According to r²SCAN, Ba2Mg3Ga (R-3m) has a reflectance (450 nm) of 51 %, a reflectance (550 nm) of 59 %, a reflectance (633 nm) of 61 % and a reflectance (650 nm) of 61 %.
At the r²SCAN level, AlMn5Ta4 (P4/mmm, #123) shows a reflectance (450 nm) of 54 %, a reflectance (550 nm) of 56 %, a reflectance (633 nm) of 56 % and a reflectance (650 nm) of 57 %.
According to r²SCAN, Rh7Zn (Fm-3m) has a reflectance (450 nm) of 73 %, a reflectance (550 nm) of 80 %, a reflectance (633 nm) of 83 % and a reflectance (650 nm) of 83 %.
At the r2SCAN+rVV10 level, AuCuTe (C2/m, #12) shows a reflectance (450 nm) of 46 %, a reflectance (550 nm) of 45 %, a reflectance (633 nm) of 44 % and a reflectance (650 nm) of 44 %.
According to r²SCAN, In6Pd4La (I-42m, #121) has a reflectance (450 nm) of 58 %, a reflectance (550 nm) of 57 %, a reflectance (633 nm) of 61 % and a reflectance (650 nm) of 61 %.
At the r²SCAN level, Ca5Ni4 (C2/m) shows a reflectance (450 nm) of 52 %, a reflectance (550 nm) of 50 %, a reflectance (633 nm) of 52 % and a reflectance (650 nm) of 52 %.
According to r²SCAN, Pd5Hf3 (P4/mmm, #123) has a reflectance (450 nm) of 36 %, a reflectance (550 nm) of 35 %, a reflectance (633 nm) of 37 % and a reflectance (650 nm) of 37 %.
At the r²SCAN level, La6Zn5Sb (Cmmm) shows a reflectance (450 nm) of 48 %, a reflectance (550 nm) of 61 %, a reflectance (633 nm) of 63 % and a reflectance (650 nm) of 63 %.
According to r²SCAN, rock-salt YP (Fm-3m) has a reflectance (450 nm) of 34 %, a reflectance (550 nm) of 34 %, a reflectance (633 nm) of 37 % and a reflectance (650 nm) of 37 %.
According to r2SCAN+rVV10, mitrofanovite Pt3Te4 (R-3m, #166) has a reflectance (450 nm) of 63 %, a reflectance (550 nm) of 67 %, a reflectance (633 nm) of 64 % and a reflectance (650 nm) of 64 %.
According to r²SCAN, MoAl12 (Im-3) has a reflectance (450 nm) of 71 %, a reflectance (550 nm) of 69 %, a reflectance (633 nm) of 71 % and a reflectance (650 nm) of 71 %.
At the r²SCAN level, Co4YCaGe4 (P4/mmm, #123) shows a reflectance (450 nm) of 46 %, a reflectance (550 nm) of 41 %, a reflectance (633 nm) of 44 % and a reflectance (650 nm) of 46 %.
According to r²SCAN, SnRuNb (P-62m, #189) has a reflectance (450 nm) of 58 %, a reflectance (550 nm) of 57 %, a reflectance (633 nm) of 55 % and a reflectance (650 nm) of 55 %.
According to r²SCAN, Zn2MgCe (Fm-3m, #225) has a reflectance (450 nm) of 44 %, a reflectance (550 nm) of 55 %, a reflectance (633 nm) of 63 % and a reflectance (650 nm) of 64 %.
According to r²SCAN, CuPt5Nb (P4/mmm, #123) has a reflectance (450 nm) of 65 %, a reflectance (550 nm) of 60 %, a reflectance (633 nm) of 55 % and a reflectance (650 nm) of 54 %.
At the r²SCAN level, ScVRu2 (Fm-3m) shows a reflectance (450 nm) of 66 %, a reflectance (550 nm) of 58 %, a reflectance (633 nm) of 63 % and a reflectance (650 nm) of 64 %.
According to r²SCAN, SnNiZr (P63mc, #186) has a reflectance (450 nm) of 46 %, a reflectance (550 nm) of 50 %, a reflectance (633 nm) of 51 % and a reflectance (650 nm) of 52 %.
According to r²SCAN, Hf4CTe5 (C2/m) has a reflectance (450 nm) of 34 %, a reflectance (550 nm) of 37 %, a reflectance (633 nm) of 35 % and a reflectance (650 nm) of 35 %.
At the r²SCAN level, Au11CuCa (C2/m, #12) shows a reflectance (450 nm) of 48 %, a reflectance (550 nm) of 60 %, a reflectance (633 nm) of 71 % and a reflectance (650 nm) of 73 %.
At the r²SCAN level, Zn5Ca2Si3 (P-4m2, #115) shows a reflectance (450 nm) of 63 %, a reflectance (550 nm) of 60 %, a reflectance (633 nm) of 59 % and a reflectance (650 nm) of 60 %.
At the r²SCAN level, MgNiAl4 (Pmma) shows a reflectance (450 nm) of 70 %, a reflectance (550 nm) of 68 %, a reflectance (633 nm) of 66 % and a reflectance (650 nm) of 66 %.
According to r²SCAN, RuMgSi (I4mm, #107) has a reflectance (450 nm) of 49 %, a reflectance (550 nm) of 45 %, a reflectance (633 nm) of 52 % and a reflectance (650 nm) of 53 %.
According to r²SCAN, La2Ni3Ga (P63/mmc) has a reflectance (450 nm) of 52 %, a reflectance (550 nm) of 62 %, a reflectance (633 nm) of 61 % and a reflectance (650 nm) of 61 %.
According to r²SCAN, Zn2YCa2 (P4/mbm, #127) has a reflectance (450 nm) of 68 %, a reflectance (550 nm) of 61 %, a reflectance (633 nm) of 66 % and a reflectance (650 nm) of 65 %.
According to r²SCAN, Pt2PdCaSi2 (P-3m1, #164) has a reflectance (450 nm) of 51 %, a reflectance (550 nm) of 62 %, a reflectance (633 nm) of 65 % and a reflectance (650 nm) of 64 %.
At the r²SCAN level, D019 GaMn3 (P63/mmc, #194) shows a reflectance (450 nm) of 45 %, a reflectance (550 nm) of 46 %, a reflectance (633 nm) of 50 % and a reflectance (650 nm) of 51 %.
According to r²SCAN, LaMg11Pd (C2/m) has a reflectance (450 nm) of 67 %, a reflectance (550 nm) of 72 %, a reflectance (633 nm) of 75 % and a reflectance (650 nm) of 75 %.
At the r²SCAN level, PtNbTiHf (P4mm, #99) shows a reflectance (450 nm) of 51 %, a reflectance (550 nm) of 61 %, a reflectance (633 nm) of 64 % and a reflectance (650 nm) of 64 %.
According to r²SCAN, Ru7Zr4P6 (Im-3m, #229) has a reflectance (450 nm) of 52 %, a reflectance (550 nm) of 49 %, a reflectance (633 nm) of 49 % and a reflectance (650 nm) of 49 %.
At the r²SCAN level, Y2RhGa3 (P63/mmc) shows a reflectance (450 nm) of 46 %, a reflectance (550 nm) of 50 %, a reflectance (633 nm) of 52 % and a reflectance (650 nm) of 52 %.
According to r²SCAN, Ru3Ta2 (I4/mmm, #139) has a reflectance (450 nm) of 54 %, a reflectance (550 nm) of 55 %, a reflectance (633 nm) of 54 % and a reflectance (650 nm) of 54 %.
At the r²SCAN level, Sn3P4 (C2/m, #12) shows a reflectance (450 nm) of 51 %, a reflectance (550 nm) of 52 %, a reflectance (633 nm) of 50 % and a reflectance (650 nm) of 49 %.